## YPd2In [Fm-3m]
r2SCAN, from the optical spectrum results
Drude plasma frequency: 5.91 eV

## BaRhSn3 [I4mm]
r2SCAN, from the optical spectrum results
Drude plasma frequency: 3.68 eV

## Ba₃Ca₄Pt [R-3m], wavelength: 800, thickness: 10
PBEsol, from the optical spectrum results
Drude plasma frequency: 2.37 eV

## Dy₄TiS₆ [C2/m]
r2SCAN, from the optical spectrum results
Drude plasma frequency: 3.02 eV

## LuOs₂Si₂ [I4/mmm]
r2SCAN, from the optical spectrum results
Drude plasma frequency: 4.74 eV

## Chevrel phase InMo₆Se₈
r2SCAN, from the optical spectrum results
Drude plasma frequency: 1.43 eV

## Sr₂ThS₃ [C2/m]
r2SCAN, from the optical spectrum results
Drude plasma frequency: 3.41 eV

## Ba3N4 [Immm]
r2SCAN+rVV10, from the optical spectrum results
Drude plasma frequency: 2.52 eV

## WOF2 [C2/m]
r2SCAN+rVV10, from the optical spectrum results
Drude plasma frequency: 4.58 eV

## Ca₂NiSe [Cmcm]
r2SCAN, from the optical spectrum results
Drude plasma frequency: 2.09 eV

## monoclinic niobium ditelluride [C2/m]
r2SCAN+rVV10, from the optical spectrum results
Drude plasma frequency: 2.10 eV

## ScTa₂AlC₂ [P6₃/mmc], wavelength: 633, thickness: 10
PBEsol, from the optical spectrum results
Drude plasma frequency: 4.22 eV

## Ca₃InS₄ [I4/mmm]
r2SCAN+rVV10, from the optical spectrum results
Drude plasma frequency: 2.94 eV

## LiSrIn₄ [Cmcm]
r2SCAN, from the optical spectrum results
Drude plasma frequency: 4.69 eV

## KBa₂Au₃ [P-3m1], wavelength: 633, thickness: 10
PBE, from the optical spectrum results
Drude plasma frequency: 3.88 eV

## TiReTc [P3m1]
r2SCAN, from the optical spectrum results
Drude plasma frequency: 4.51 eV